{"formula": "Mo(110) (clean)", "case": "band of the rock of CH3 bonded to three Mo (mixed with the torsion of CH3 bonded to three Mo; the lower in wavenumber of 2 such; one mode per cell) at the reacting site after the step AlMe2(OiPr) → AlMe(OiPr)* + Me*, simulation cell of 1.1 nm²", "xc": "PBEsol", "remark": "such values missed their lab check in r2SCAN+rVV10; the product may have lower forms", "band position (harmonic approximation) [cm-1]": 466}
{"formula": "β-Si3N4", "sg": "P6_3/m, #176", "case": "Rh at the Si position, charge -1, spin 1, about C1 symmetry, nucleus: N with 2 Si at 1.65 to 1.66 Å and 1 Rh at 2.05 Å, 2.05 Å from the atom with the most spin", "xc": "PBEsol on HSE06 geometries", "isotropic ¹⁴N hfcc [MHz]": 12.2, "axial part b of the ¹⁴N hyperfine interaction (A∥ = a_iso + 2b) [MHz]": 3.36, "¹⁴N nuclear quadrupole coupling constant [MHz]": -1.58, "Voronoi atomic spin population ρ [electrons]": 0.183}
{"formula": "rock-salt SrO with 8 Ba for Sr in 16 formula units", "case": "one quasi-random cell, stress-free, space group P1, pseudocubic axes a ≤ b ≤ c", "xc": "PBEsol", "remark": "not checked against measurements; includes local shifts around the defects", "mean polar displacement Δ_Sr along a [Å]": 0.004, "average polar shift of Sr in the b direction [Å]": 0.004, "avg. Sr polar shift ∥ c [Å]": 0.003, "ionic polarization calculated from formal charges [μC cm⁻²]": 0.8}
{"formula": "gaseous Te(OiPr)2", "case": "name: diisopropoxotellurium", "xc": "G0W0@ωB97X-D3(BJ)//ωB97X-D3(BJ)", "binding energy of the occupied level numbered 1 from the HOMO, degenerate sets counted once [eV]": 8.0}